DFT results

With transition-state theory on r²SCAN+rVV10 (no better than guessing on published processes), we obtain for the initial uptake of Mo(CO)6 after the inhibitor (dimethylamino)trimethylsilane (100 Pa; a layer with a one-molecule gap in each cell wherever it stays) on clean Mo(110) vs. a-Si3N4 bearing 4.3 NH2/nm² and 4.3 NH/nm² (precursor pressure at the surface 10 Pa) (remark: this method missed its lab check on sticking probabilities; first steps on ideal surfaces, not a film's selectivity; one patch of a glass that a learned potential made; the slab has a lower form; this approach missed its lab check on selectivity; uptake on Mo(110) may be too high) a log10 of the uptake rate ratio of Mo(110) to Si3N4 at 150 °C of 11.8, a log10 of the uptake rate ratio of Mo(110) to Si3N4 at 250 °C of 10.3 and a log10 of the uptake rate ratio of Mo(110) to Si3N4 at 350 °C of 9.3.